PBEsol on HSE06 geometries run on 4H-silicon carbide (#186), carbon self-interstitial adjacent to substitutional vanadium on the silicon site, 4H polytype, charge 0, spin 1/2, on the quasi-cubic site of Si, about Cs symmetry, nucleus: C with 3 Si at 1.85 to 1.86 Å and 1 V at 1.97 Å, 1.97 Å from the atom with the most spin, mean of 2 alike finished: isotropic ¹³C hyperfine coupling constant = -7.07 MHz, b(¹³C) (where A∥ = a + 2b) = 2.04 MHz, Voronoi atomic spin population ρ = 0.011 electrons
PBEsol on HSE06 geometries run on C (Fd-3m), Ni on C's site, charge 0, spin 1, about C3v symmetry, nucleus: C with 3 C at 1.51 Å and 1 Ni at 1.77 Å, 1.77 Å from the atom with the most spin finished: isotropic ¹³C hyperfine coupling constant = -5.56 MHz, b(¹³C) (where A∥ = a + 2b) = -0.40 MHz, Voronoi atomic spin population ρ = -0.001 electrons